Simulation summary

r²SCAN+rVV10 gives trigonal Al4BaCaO16Si4 in P-3 a ΔHf of -3.3 eV/atom.
HSE06 gives NdZnAsO in R-3m a ΔHf of -1.9 eV/atom.